{"compound": "bare Ru(0001)", "system": "Cl atom (in Cl4W; bonded to W) of reacted WCl6 (split into Cl4W (on Ru) and 2 × Cl (on Ru)), coverage 0.99 per nm²", "method": "r²SCAN+rVV10", "remark": "other products may be lower", "r(Cl-W) [Å]": 2.29, "height above the topmost non-hydrogen atom of the adsorbate-free surface [Å]": 3.8}
{"compound": "reaction SiH3N(CH3)2* → N(CH3)2* + SiH3* on Si-terminated MnP-type RhSi(011) (axes b < a < c) precovered with 3.8 PF3 per nm²", "system": "1.58 nm² surface supercell", "method": "harmonic transition-state theory on RPBE//rev-vdW-DF2", "remark": "the layer rearranges into a higher form than its reference, and a lower one may exist; an adsorbed state may be short-lived; it may split as it lands; the barrier may be far too high, as the path may not begin at the reactant's lowest pose; only an estimate, as no saddle converged; may be too fast, as any rise to the separated fragments isn't counted; the reactant is unbound in this method, so this means little", "log10 of the forward rate constant in s⁻¹ at 200 °C": 9.2, "log10 of the forward rate constant in s⁻¹ at 300 °C": 9.9, "log10 of the forward rate constant in s⁻¹ at 400 °C": 10.3}
{"compound": "cubic NbC", "space_group": "Fm3̄m, no. 225", "system": "vanadium substituting for Nb, chemical potentials bounded by the elemental phases or spontaneous vacancy formation, competing compounds not considered", "method": "r²SCAN", "remark": "not checked against measurements", "V impurity formation energy in the Nb-rich limit, referenced to bulk V [eV]": -0.76, "V impurity formation energy in the C-rich limit, referenced to bulk V [eV]": -0.82}
{"compound": "orthorhombic Ni₂Si", "space_group": "Pnma, no. 62", "system": "Os substituting for Si (Os(Si)), chemical potentials bounded by the elemental phases or spontaneous vacancy formation, competing compounds not considered", "method": "PBEsol on r²SCAN geometries", "remark": "not checked against measurements", "Os impurity formation energy in the Ni-rich limit, referenced to bulk Os [eV]": 1.84, "Os impurity formation energy in the Si-rich limit, referenced to bulk Os [eV]": 3.72}
{"compound": "diffusive transport of gallium along the Cu(111)/TiN(111) coincidence interface (TiN terminated by N)", "system": "domain-matched at 4:3 surface unit cells, 30° twist, TiN carrying strains of -2.4% and -2.4%", "method": "PBEsol", "remark": "the same calculation in r2SCAN missed its lab check; an idealized interface", "Q = E_f + Em along [1̄01] (E_f = 0 if no defect must form) [eV]": 1.12, "Q = E_f + Em along [12̄1] (E_f = 0 if no defect must form) [eV]": 1.12, "activation energy in the easiest direction minus the bulk value [eV]": -0.85, "ΔQ + E_seg for the direction of lowest activation energy, with ΔQ = Qgb − Q_bulk [eV]": -0.85}
{"compound": "Bi adatom on Pd(111)", "method": "RPBE", "remark": "the same calculation in r2SCAN+rVV10 missed its lab check on barriers; the slab's magnetism may be an artefact", "minimum activation energy for surface diffusion by hopping [eV]": 0.104}
{"compound": "the aqueous cleavage of the Si-O bond of SiF3-OHf(OH)3 (a cluster model of a silicate of Hf) by HF with H3O⁺", "system": "3 further explicit waters, etchant at 1 mol/L, its parts already together, associative path", "method": "r²SCAN-D4/SMD//B3LYP-D4", "remark": "this method missed its lab check; includes the metal's uptake of water; the metal may hold too few waters; forms with a further bridge, which can be much lower, were left out", "G(reactant complex) − G(separated reactants) at 25 °C [kJ/mol]": -71.3, "Gibbs free energy of the first transition state (Si-F bond formation) relative to the separated reactants at 25 °C [kJ/mol]": -48.7, "relative free energy ΔG of the adduct IM1 at 25 °C (separated reactants taken as zero) [kJ/mol]": -80.6, "ΔG‡ of TS2 (2 H transfers) measured from the separated reactants at 25 °C [kJ/mol]": -52.8, "G(INT2, adduct) − G(separated reactants) at 25 °C [kJ/mol]": -58.5, "ΔG(TS3, Si–O formation) vs. separated reactants at 25 °C [kJ/mol]": -46.6}
{"compound": "pristine α-Al₂O₃(0001)", "system": "gain peak (mostly the umbrella of CH3 bonded to Si; the lower in wavenumber of 2 such) in the infrared difference spectrum (after less before, reacting groups only, field normal to the surface, 20 cm-1 line width) of the step SiMe3Cl → SiMe3* + Cl*, 1.4 nm² supercell", "method": "r²SCAN+rVV10", "remark": "not checked against measurements; other bonds also changed, which the equation doesn't show; the product may have lower forms", "IR intensity gain per cell, expressed as a single line of equal peak height [km/mol]": 12}